Formula	System	Functional	off-center displacement of La [angstrom]
zinc-blende silicon carbide	La substitutional on Si (La_Si), in the q = -1 charge state	r2SCAN	0.00